First-principles data

pristine AlN (101̄0) facet, surface Al atom (bonded to 3 N, and to Cl of the adsorbate; level with the adsorbate-free surface's top heavy atom) beside reacted SiH2Cl2 (split into ClH2Si (on Al and N) and Cl (on Al)), coverage 1.08 per nm² by r2SCAN+rVV10 (remark: other products may be lower) -> smallest bonded Al–N distance 1.84 Å, largest bond length d(Al–N) 1.96 Å, Al(surface)-Cl(adsorbate) bond distance 2.18 Å